First-principles data

asymmetric coincidence-site-lattice boundary Σ23 (5 $\bar{1}$4 3)/($\bar{5}$ $\bar{1}$3 6) in bcc Mo, misoriented by 40.5°, with interstitial O, site no. 2 of 86 in order of increasing energy from a machine-learning potential, 0.66 solutes per nm² by PBEsol + Landauer transport (remark: the same calculation in r2SCAN missed its lab check on pure metals' clean boundaries) -> specific resistance added to the clean boundary's 0.047 fΩ m², specific resistance 0.938 fΩ m², mean electron reflection probability (incident from the (5 -14 3) grain) 54.4 %, mean electron reflection probability (incident from the (-5 -13 6) grain) 53.8 %, Landauer conductance per area 0.5765 ×10¹⁵ S/m²
Cl-decorated (11$\bar{2}$1)[1$\bar{1}$00] symmetric tilt grain boundary in hcp Ru, occupying Ru lattice sites, 1.19 solutes per nm² by LAK + Landauer transport (remark: the same calculation in r2SCAN missed its lab check on pure metals' clean boundaries; may not be converged) -> specific resistance added to the clean boundary's 0.109 fΩ m², specific resistance 0.507 fΩ m², mean electron reflection probability 44.3 %, Landauer conductance per area 0.8735 ×10¹⁵ S/m²